DFT results

[r2SCAN+rVV10 with HSE06 band edges] BiAuO3 (Pnma, No. 62), O-site vacancy, Wyckoff position 8d at (0.12, 0.55, 0.69), chemical potentials set by the host's decomposition phases (remark: further charges may be stable): formation energy E_f of the defect with charge +2 for a Fermi level at the top of the valence band = 1.60 eV, formation energy E_f of the defect with charge +1 for a Fermi level at the top of the valence band = 0.74 eV, formation energy E_f of the defect with charge 0 for a Fermi level at the top of the valence band = 1.58 eV